{"compound": "lead-doped P6₃mc GaN with 1.39% substitution on the gallium sublattice (6.1×10²⁰ dopant atoms/cm³)", "system": "neutral dopants arranged periodically, fixed undoped r2SCAN cell, without spin-orbit interaction", "method": "TASK on r2SCAN geometries", "remark": "not checked against measurements", "shift of the valence band edge on doping (aligned at the host's cores) [eV]": 0.001, "spectral weight kept by the valence band edge [%]": 98, "share of the valence band edge on Pb [%]": 0.3, "spin splitting of the valence band edge (minority minus majority) [eV]": 0.024}